According to r2SCAN+U and HSE06, Ca1 Mn1 O8 P2 Sr1 (P-1) has a frequency of the strongest IR mode of 947 cm⁻¹, an infrared intensity IIR of the strongest IR-active phonon of 998 km/mol, a sum of IR intensities of 8128 km/mol and a frequency of the highest polar LO mode of 1158 cm⁻¹. At the r2SCAN level, CuNbO3 (C2/m) shows a frequency of the strongest IR mode of 762 cm⁻¹, an infrared intensity IIR of the strongest IR-active phonon of 1462 km/mol, a sum of IR intensities of 7196 km/mol and a frequency of the highest polar LO mode of 925 cm⁻¹. At the r2SCAN and HSE06 level, Cu1 Gd3 S7 Sn1 (P6_3) shows a frequency of the strongest IR mode of 197 cm⁻¹, an infrared intensity IIR of the strongest IR-active phonon of 848 km/mol, a sum of IR intensities of 4708 km/mol and a frequency of the highest polar LO mode of 394 cm⁻¹. According to r2SCAN+rVV10 and r2SCAN, Cs2 I5 Li3 (C2/m) has a frequency of the strongest IR mode of 281 cm⁻¹, an infrared intensity IIR of the strongest IR-active phonon of 321 km/mol, a sum of IR intensities of 1765 km/mol and a frequency of the highest polar LO mode of 334 cm⁻¹.